crystal & symmetry & functional & remark & B/G & speed of longitudinal sound waves [km/s] & v$_{t}$ [km/s] & Debye velocity [km/s] & Debye temperature θ$_{D}$ [K] & minimum lattice thermal conductivity κ$_{min}$ [W/(m·K)] \\
\hline
Ba$_{5}$B$_{4}$O$_{10}$F$_{2}$ & C2/c, no. 15 & DFT (r2SCAN) & - & 2.65 & 4.60 & 2.31 & 2.59 & 312 & 0.84 \\
BaAg$_{2}$SbAs & P4/nmm, no. 129 & r2SCAN+rVV10 & metallic, and in good metals electrons carry most of the heat & 2.81 & 3.58 & 1.76 & 1.98 & 201 & 0.46 \\
La$_{2}$FeCo & R3m, no. 160 & r2SCAN+rVV10 & metallic, and in good metals electrons carry most of the heat & 5.85 & 2.56 & 0.96 & 1.08 & 109 & 0.28 \\
M'-type terbium orthotantalate & - & DFT (r2SCAN) & - & 2.11 & 5.46 & 2.94 & 3.28 & 423 & 1.2 \\
Cu3Au4Zn & I4/mmm & DFT (r2SCAN) & metallic, and in good metals electrons carry most of the heat & 5.74 & 3.57 & 1.34 & 1.52 & 185 & 0.58 \\
W$_{2}$Co$_{3}$Ir$_{3}$ & Pm, no. 6 & DFT (r2SCAN) & metallic, and in good metals electrons carry most of the heat & 1.93 & 5.31 & 2.94 & 3.27 & 412 & 1.1 \\
C$_{4}$H$_{7}$K$_{3}$O$_{12}$P$_{2}$ & P$\bar{1}$, no. 2 & r2SCAN+rVV10 & - & 2.64 & 3.84 & 1.93 & 2.16 & 282 & 0.82 \\
Sr$_{2}$Ag$_{2}$SbP & P$\bar{6}$m2, no. 187 & r2SCAN+rVV10 & - & 1.63 & 4.15 & 2.41 & 2.67 & 270 & 0.57 \\
Ti3CuGa2 & Cmmm & DFT (r2SCAN) & metallic, and in good metals electrons carry most of the heat & 1.90 & 5.83 & 3.24 & 3.61 & 434 & 1.1 \\
rutile chromium(IV) oxide & - & r2SCAN+U & - & 2.06 & 9.05 & 4.91 & 5.48 & 771 & 2.3 \\
lead zirconium oxide (PbZrO$_{3}$) & Pba2, no. 32 & DFT (r2SCAN) & - & 2.12 & 5.03 & 2.70 & 3.02 & 367 & 0.97 \\
Y$_{5}$AgS$_{8}$ & I$\bar{4}$, no. 82 & DFT (r2SCAN) & - & 2.61 & 4.68 & 2.36 & 2.65 & 286 & 0.69 \\
YZnIn & P6$_{3}$mc, no. 186 & DFT (r2SCAN) & metallic, and in good metals electrons carry most of the heat & 1.30 & 4.68 & 2.88 & 3.18 & 335 & 0.73 \\
La3Zn2Si2 & Immm & DFT (r2SCAN) & metallic, and in good metals electrons carry most of the heat & 1.57 & 4.61 & 2.71 & 3.00 & 305 & 0.65 \\
C$_{22}$H$_{18}$Ag$_{4}$N$_{4}$O$_{8}$ & P$\bar{1}$, no. 2 & r2SCAN+rVV10 & - & 3.17 & 4.26 & 2.01 & 2.26 & 317 & 1.0 \\
Ba3Mg4Si4 & Immm & DFT (r2SCAN) & metallic, and in good metals electrons carry most of the heat & 1.33 & 5.04 & 3.09 & 3.41 & 343 & 0.71 \\
Y$_{6}$Sn$_{2}$SbTe$_{3}$ & C2/m, no. 12 & r2SCAN+rVV10 & metallic, and in good metals electrons carry most of the heat & 1.61 & 4.34 & 2.53 & 2.81 & 270 & 0.55 \\
SrY2S3 & P-3m1 & DFT (r2SCAN) & metallic, and in good metals electrons carry most of the heat & 1.76 & 5.67 & 3.23 & 3.59 & 376 & 0.84 \\
C5H6N2O2S & P-1 & r2SCAN+rVV10 & - & 2.86 & 3.54 & 1.73 & 1.94 & 272 & 0.86 \\
SrTiN$_{2}$ & P4/nmm, no. 129 & DFT (r2SCAN) & - & 2.33 & 6.63 & 3.47 & 3.88 & 474 & 1.3 \\
Zr$_{6}$PtSn$_{2}$ & P$\bar{6}$2m, no. 189 & DFT (r2SCAN) & metallic, and in good metals electrons carry most of the heat & 2.13 & 4.88 & 2.62 & 2.93 & 310 & 0.71 \\
AgTi$_{2}$S$_{4}$ & Fd$\bar{3}$m, no. 227 & DFT (r2SCAN) & metallic, and in good metals electrons carry most of the heat & 3.45 & 5.48 & 2.50 & 2.82 & 312 & 0.80 \\
C$_{4}$H$_{7}$O$_{2}$N & P2$_{1}$, no. 4 & r2SCAN+rVV10 & - & 3.06 & 3.85 & 1.83 & 2.06 & 305 & 1.0 \\
La$_{2}$AuGa$_{3}$ & Pmm2, no. 25 & DFT (r2SCAN) & metallic, and in good metals electrons carry most of the heat & 2.32 & 3.81 & 1.99 & 2.23 & 229 & 0.52 \\